DFT results

According to LDA, hcp Rh (P63/mmc) has an average DOS within approximately ±0.2 eV of the Fermi level of 1.599 states/eV per atom. At the PBE level, Ag₃AuCu₂Sn₂ (Amm2) (biaxially strained by -2.25% in the (001) plane, cell otherwise fixed) shows an average DOS within approximately ±0.2 eV of the Fermi level of 0.255 states/eV per atom and a mean in-plane stress (negative in compression) of -4.688 GPa. According to PBEsol, Pd₃In₅Al (P3m1) has an average DOS within approximately ±0.2 eV of the Fermi level of 0.362 states/eV per atom. According to WC, Ag₂Cu₃Al₃ (C2/m) (under 6 GPa) has an average DOS within approximately ±0.2 eV of the Fermi level of 0.221 states/eV per atom. According to PBEsol, Ni₂CuSn (Fm3̄m) has an average DOS within approximately ±0.2 eV of the Fermi level of 0.539 states/eV per atom, an average band velocity magnitude at EF of 6.227 10⁵ m/s, a C11 of 170.3 GPa, a C12 of 172.5 GPa and a C44 of 98.84 GPa. According to LDA, TiN has an average DOS within approximately ±0.2 eV of the Fermi level of 0.396 states/eV per atom and an average band velocity magnitude at EF of 7.387 10⁵ m/s. According to SCAN, IrCo₃ (P6̄m2) has an average DOS within approximately ±0.2 eV of the Fermi level of 0.878 states/eV per atom, an average band velocity magnitude at EF of 3.433 10⁵ m/s, a spin polarization near the Fermi level of -34.39 % and a largest local magnetic moment (spin contribution) of 1.920 Bohr magnetons. According to optB88-vdW, delta-NbN (under 10 GPa) has an average DOS within approximately ±0.2 eV of the Fermi level of 0.449 states/eV per atom and an average band velocity magnitude at EF of 8.670 10⁵ m/s. At the PBE level, SnSb (Fm3̄m) (in the SnAs lattice) shows an average DOS within approximately ±0.2 eV of the Fermi level of 0.343 states/eV per atom, an average band velocity magnitude at EF of 15.54 10⁵ m/s, a G_VRH of 32.63 GPa, a Hill-averaged Young's modulus of 89.74 GPa, a C11 of 260.7 GPa and a C12 of 49.14 GPa. According to PBEsol, an isolated sheet of AlTaSe₂Te₂ (uniaxially strained by +3% along a shortest lattice vector) has an average DOS within approximately ±0.2 eV of the Fermi level of 0.321 states/eV per atom and a uniaxial membrane stress (negative in compression) of 0.574 N/m. At the TPSS level, TaWMo₆ (Pm) (under biaxial strain of +1% in the (001) plane) shows an average DOS within approximately ±0.2 eV of the Fermi level of 0.539 states/eV per atom. At the PBE level, Pb3C2Ge (I-4m2) (remark: doubtful) shows an average DOS within approximately ±0.2 eV of the Fermi level of 0.423 states/eV per atom. Experiment gives CoPd (phase not stated) an ordered moment of 1.97 μB (for Co, neutron diffraction). According to PBEsol, CoPd (R3̄m) has an average DOS within approximately ±0.2 eV of the Fermi level of 1.153 states/eV per atom, an average band velocity magnitude at EF of 3.394 10⁵ m/s, a spin polarization near the Fermi level of -74.58 % and a largest local magnetic moment (spin contribution) of 1.939 Bohr magnetons. According to PBE, delta-WN (P-6m2) (+3.6% uniaxial strain along [1-100], other dimensions held) has an average DOS within approximately ±0.2 eV of the Fermi level of 0.557 states/eV per atom, an average band velocity magnitude at EF of 6.557 10⁵ m/s and a uniaxial stress (+ tensile, − compressive) of 20.17 GPa. At the r2SCAN level, MnP-type NiSi (Pnma) (-1.5% biaxial strain in the (001) plane, other dimensions held) shows an average DOS within approximately ±0.2 eV of the Fermi level of 0.238 states/eV per atom, an energy relative to the unstrained structure of 8.112 meV atom⁻¹ and a mean in-plane stress (negative in compression) of -7.268 GPa. At the PBE+D3(BJ) level, KHg₄As₃ (P4/mmm) shows an average DOS within approximately ±0.2 eV of the Fermi level of 0.352 states/eV per atom.